First-principles data

According to rev-vdW-DF2, Cs2LiIrBr6 (P-3m1) has a formation energy of -1.44 eV/atom.